We ran r2SCAN+SOC on the (100) surface of IrAu2Zn5 (I4/mmm) (8.0 Å film) (remark: doubtful: the cells may differ in a second way, such as a distortion that only some of them made, so their differences needn't come from the stated change) and found that its work function is 4.22 eV.

We ran r2SCANh on the H_O defect (next to 2 Zr) in PZT 50/50 (Pb₂ZrTiO₆) (Cm) (substitution level 1/18) and found that its theoretical widest gap near the Fermi level is 2.489 eV, its net spin moment of the cell is 1 μB and its largest spin moment on one atom is 0.654 μB.

We ran PET-MAD-S 1.6 (machine-learned potential) on Ru₃WTi₄ (P4/mmm) (remark: without LO-TO splitting) and found that its highest zone-center phonon is 352 cm⁻¹.

When Ga₄CoRh₃ (P4/mmm) is calculated with PBEsol+DMFT, the largest lasting moment of a d shell in the paramagnet is 0.362 μB, the largest instantaneous moment of a d shell is 1.423 μB and the mass enhancement of the quasiparticles is 1.408.

We ran r²SCAN on the Cl_N defect in NiLaN (P4₂/mmc) (substitution level 1/8) (remark: doubtful) and found that its substitution energy is 1.36 eV.

When the (010) facet of Ta₃Zr₂Ge₄ (P2₁/c) (3.5 Å thick layer) is calculated with BEEF-vdW (remark: doubtful: it includes the strain energy of another functional's geometry), the surface energy is 2.09 J/m².

When the Ni_Zn defect in In₇Zn (Fm3̄m) (substitution level 1/4) is calculated with r²SCAN, the density of states within about 0.4 eV of the Fermi level is 0.490 states/eV per atom.

We ran HSE on the neutral Vac_La defect (next to 1 As, 2 Bi and 3 Se) in BiLa₄AsSe₂ (P2/m) (32-atom host supercell, chemical potentials taken from the elemental phases) (remark: doubtful: it includes the strain energy of another functional's geometry) and found that its formation energy is 2.87 eV.

We ran r²SCAN on IrRuYB₂ (I4̄m2) and found that its density of states within about 0.4 eV of the Fermi level is 0.285 states/eV per atom.

We ran GGA-PBEsol on a neutral Si interstitial in Ge11SiC4 (Pm) (48-atom cell) and found that its theoretical gap between filled and empty levels is 0.000 eV.

When AlIn₅P₆ (R3) is calculated with HSE, the volume is 24.7 Å³ per atom.

When Al substituting for Ge in Zr2TiGeO8 (P2) (1 in 4) is calculated with GGA-PBEsol, the net spin moment of the cell is 0.999 μB and the largest spin moment on one atom is 0.078 μB.

We ran rVV10 on Ta substituting for Nb (site 1 of 3) in Nb2SSe3 (P-6m2) (1 in 12) and found that its density of states within about 0.4 eV of the Fermi level is 0.749 states/eV per atom.

When Si substituting for P (next to 4 Al) in In3Al3P2As4 (P3m1) (1 in 6) is calculated with BEEF-vdW (remark: doubtful: it includes the strain energy of another functional's geometry), the substitution energy is 1.92 eV.

We ran HSE on the (10-10) surface of Ru2Rh (P-3m1) (9.3 Å film) and found that its work function is 4.78 eV.

When a (100) film of ZrTiAs (about 8 Å thick, with Ta for the outermost Ti) is calculated with GGA-PBEsol, the work function is 4.00 eV.

We ran BEEF-vdW on the neutral Vac_Cu defect (site 3 of 3) in Cu₄Ni₃Co (Cmm2) (32-atom host supercell) and found that its density of states within about 0.4 eV of the Fermi level is 1.092 states/eV per atom, its spin polarisation near the Fermi level is -56.53 %, its net spin moment of the cell is 11.19 μB and its largest spin moment on one atom is 1.685 μB.

When the Si_C defect (site 1 of 2) in Ti₂CN (P1̄) (substitution level 1/6) is calculated with LDA, the density of states within about 0.4 eV of the Fermi level is 0.347 states/eV per atom.

When the (010) surface of Cd3SSe2 (Cc) (6.4 Å film) is calculated with GGA-PBEsol, the electron affinity is 4.15 eV.

When As substituting for S in Ag2CdSnS4 (I-42m) (1 in 16) is calculated with HSE, the theoretical widest gap near the Fermi level is 0.571 eV and the theoretical gap between filled and empty levels is 0.000 eV.

When CaRu2GeAs (I4mm) is calculated with GGA-PBEsol (remark: without LO-TO splitting), the highest zone-center phonon is 287 cm⁻¹.

When the Ca_Mg defect in CuAuMgO₄ (Imma) (substitution level 1/4) is calculated with GGA-PBEsol (remark: doubtful: it relaxed to a cell whose proportions differ from the given one's by over 8%), the theoretical widest gap near the Fermi level is 0.255 eV and the theoretical gap between filled and empty levels is 0.000 eV.

We ran vdW-DF3-opt2 on the (110) surface of Ba2V2O7 (C2/m) (12.3 Å film) and found that its ionization energy is 5.83 eV.

When InSnGaF6 (P3) is calculated with r2SCAN+rVV10 (remark: doubtful), the formation energy is -2.49 eV per atom.

We ran r²SCAN on the (100) surface of NaBaAgSnSe4 (I-4) (7.4 Å film) and found that its electron affinity is 3.62 eV.

When the neutral Vac_Y defect in Pd₃YMg₂ (P4/mmm) (24-atom host supercell) is calculated with LDA, the density of states within about 0.4 eV of the Fermi level is 0.413 states/eV per atom.

When the As_Al defect (11-fold site) in delta-Ni₂Al₃ (P3̄m1) (substitution level 1/18) is calculated with SCAN, the density of states within about 0.4 eV of the Fermi level is 0.260 states/eV per atom.

We ran r²SCAN on the (100) surface of InMnF3 (C2/m) (21.6 Å film) (remark: not the ground state) and found that its ionization energy is 4.72 eV.

We ran GGA-PBEsol on the neutral Vac_Sb defect in RhBa₆Sb₂ (P31m) (27-atom host supercell, chemical potentials taken from the elemental phases) and found that its formation energy is 3.21 eV.

When the Pd_Cu defect in stannite-type copper cadmium tin selenide (substitution level 1/8) is calculated with GGA-PBEsol, the theoretical gap between filled and empty levels is 0.000 eV.

When WNb (P4/nmm) is calculated with WC, the density of states within about 0.4 eV of the Fermi level is 0.683 states/eV per atom.

We ran HISS on the (101̄1) facet of BaLi₄As₂ (R3̄m) (11.4 Å thick layer) and found that its theoretical band gap is 1.90 eV.